When calcium rhodium ruthenium oxide (CaRhRuO6) (P-31c, trigonal) is calculated with r2SCAN, the ⟨μ_spin(Rh)⟩ including induced moments is 1.08 Bohr magnetons and the ⟨μ_spin(Ru)⟩ including induced moments is 2.03 Bohr magnetons.